GGA-PBEsol predicts that AlN in the flat-layer P6_3/mmc-type hexagonal structure (planarity imposed), 16.7% of cation sites occupied by Lu (fully relaxed Al$_{40}$Lu$_8$N$_{48}$ supercell, one special quasi-random structure) (remark: not checked against measurements) has a unit-cell dimension a of 3.394 Å and a unit-cell parameter c of 4.301 Å. LDA gives the Ruddlesden-Popper phase Ca$_2$HfO$_4$ (stress-free, space group Pbca, the ideal Ruddlesden-Popper cell's axes a ≤ b) (remark: this method missed its lab check) a length of lattice vector a of 3.982 Å, a b-axis length of 3.982 Å, a c-axis length of 11.623 Å and a volume per formula unit of 92.14 Å3. r²SCAN predicts that wurtzite Al0.67Sc0.33N with In on 4.17% of the cation sites (stress-free, one quasi-random Al30Sc16In2N48 cell) (remark: not checked against measurements) has a unit-cell dimension a of 3.280 Å and a unit-cell parameter c of 5.048 Å. LDA gives wurtzite GaN co-doped with Zn (25% of cation sites) and Mo (8.33% of cation sites) (fully relaxed Ga$_{32}$Zn$_{12}$Mo$_4$N$_{48}$ supercell, one special quasi-random structure) (remark: not checked against measurements) a unit-cell dimension a of 3.188 Å and a unit-cell parameter c of 5.177 Å.